DFT results

Calculations on Cu<sub>2</sub>Rh<sub>2</sub>Al<sub>7</sub> (No. 12) with r²SCAN yield an average nearest-neighbor distance around Rh (CN = 10) of 2.647 angstrom.